DFT results

NbTaP2 in Pmm2, +1.5% biaxial strain in the (010) plane | HSE | density of states N(E) averaged over approximately EF ± 0.2 eV: 0.081 states/eV per atom | E(ε) − E(0): 7.367 meV atom⁻¹ | mean biaxial stress (tension positive): 5.037 GPa
Ga3Al2N3As2 in R3m | r²SCAN | density of states N(E) averaged over approximately EF ± 0.2 eV: 0.100 states/eV per atom
WMoRu4Ag2 in Amm2 | HSE | density of states N(E) averaged over approximately EF ± 0.2 eV: 0.725 states/eV per atom
Mo2W in Cmcm | GGA-PBEsol | density of states N(E) averaged over approximately EF ± 0.2 eV: 0.574 states/eV per atom | isotropically averaged Drude plasma energy: 7.878 eV | mean ρ0 × λ over crystal directions: 7.132 10⁻¹⁶ Ω m²
ZrIrIn5 in P4/mmm | HSE03 | density of states N(E) averaged over approximately EF ± 0.2 eV: 0.377 states/eV per atom
AuPdCaP2 in I-4m2 | HSE | density of states N(E) averaged over approximately EF ± 0.2 eV: 0.189 states/eV per atom
Ta2WV2 in R-3m, on the lattice of V2WMo2 | HSE | density of states N(E) averaged over approximately EF ± 0.2 eV: 0.980 states/eV per atom
HgMgS2 in I41/amd | MS2 | density of states N(E) averaged over approximately EF ± 0.2 eV: 0.143 states/eV per atom
AgMg5 in R32 | LAK | density of states N(E) averaged over approximately EF ± 0.2 eV: 0.271 states/eV per atom
Ga3NPAs in P3m1, at 5 GPa | r²SCAN | density of states N(E) averaged over approximately EF ± 0.2 eV: 0.062 states/eV per atom
Sc3HfCu2 in P4/mmm | DFT-LDA | density of states N(E) averaged over approximately EF ± 0.2 eV: 0.898 states/eV per atom
CuRuMo4W2 in Pmmm | GGA-PBEsol | density of states N(E) averaged over approximately EF ± 0.2 eV: 1.086 states/eV per atom
TaC2 in P6/mmm, on the lattice of TaB2 | rev-vdW-DF2 | density of states N(E) averaged over approximately EF ± 0.2 eV: 0.485 states/eV per atom | average Fermi velocity: 7.823 10⁵ m/s
Fe2BaSb2 in I4/mmm | PBEsol+SOC (remark: not the ground state) | density of states N(E) averaged over approximately EF ± 0.2 eV: 1.231 states/eV per atom | maximum local spin moment: 2.138 μB | maximum absolute local orbital moment: 0.095 μB
Zr2GaC in R-3m | r²SCAN | density of states N(E) averaged over approximately EF ± 0.2 eV: 0.306 states/eV per atom | average Fermi velocity: 5.757 10⁵ m/s | isotropically averaged Drude plasma energy: 4.214 eV | ωp (basal plane): 4.780 eV | Drude plasma frequency for light polarized along c: 2.752 eV | mean ρ0 × λ over crystal directions: 17.36 10⁻¹⁶ Ω m²
Hf3SSe4Te in P3m1, +1% uniaxial strain along [11-20], other dimensions held | LDA+SOC | density of states N(E) averaged over approximately EF ± 0.2 eV: 0.190 states/eV per atom
ZnGe in Cm | HISS | density of states N(E) averaged over approximately EF ± 0.2 eV: 0.258 states/eV per atom
Zn2AgZr3 in P4/mmm | rev-vdW-DF2 | density of states N(E) averaged over approximately EF ± 0.2 eV: 0.658 states/eV per atom
Mn5Si in Cmmm | GGA-PBEsol | density of states N(E) averaged over approximately EF ± 0.2 eV: 1.206 states/eV per atom | spin polarisation of the electronic states near the Fermi level: 41.60 % | maximum local spin moment: 2.174 μB
TaScP in P4/nmm | HSE | density of states N(E) averaged over approximately EF ± 0.2 eV: 0.318 states/eV per atom
TaPt4 in I4/m | AM05 | density of states N(E) averaged over approximately EF ± 0.2 eV: 1.050 states/eV per atom
Ni5Hf in Cmmm, +3% biaxial strain in the (100) plane, other dimensions held | GGA-PBEsol (remark: doubtful: the average over energy may be far from the value at the Fermi level itself, and can even change the other way) | density of states N(E) averaged over approximately EF ± 0.2 eV: 1.121 states/eV per atom
Cs2RuClBr5 in I4mm | OFR2 | density of states N(E) averaged over approximately EF ± 0.2 eV: 0.680 states/eV per atom | spin polarisation of the electronic states near the Fermi level: -99.99 % | maximum local spin moment: 1.409 μB
Zn2NiAg in P4/mmm | SOGGA | density of states N(E) averaged over approximately EF ± 0.2 eV: 0.449 states/eV per atom | average Fermi velocity: 6.467 10⁵ m/s